Calculated properties

Nb9O21(PO4) (No. 5) by r2SCAN meta-GGA → calculated smallest valence-to-conduction band separation at the same k-point 2.88 eV
La5Pd2Pt5 (No. 12) by r2SCAN meta-GGA → colour parameter L* 73, CIELAB red-green coordinate a* 0.00, yellowness (b*) 2, C*ab 2
BaZr5N7 (No. 63) by r2SCAN meta-GGA → volume per atom 13.7 A^3/atom
Sb2AsSe (No. 8) by r2SCAN+rVV10 → hyperbolic bandwidth 0.00 eV, average interband ε₂ between 800 and 2500 nm 39
trichlorobiphenyl (No. 2) by r2SCAN+rVV10 → energy separation between the two highest valence bands 0.03 eV
Ac4Bi2N2S (No. 12) by r2SCAN+rVV10 → solar absorptance of an opaque sample 70 %, visible light transmittance of a 10 nm film 50 %, hyperbolic bandwidth 0.06 eV, average interband ε₂ between 800 and 2500 nm 2.5
copper(I) hexafluoroarsenate (No. 12) by r2SCAN meta-GGA → volume per atom 13.7 A^3/atom
KVCl4 (No. 141) by r2SCAN+U+rVV10 → valence-band effective DOS at 300 K 5.2e+20 cm⁻³, energy separation to the next valence band of the same spin 0.00 eV, splitting between the highest spin-up and highest spin-down valence states 1.66 eV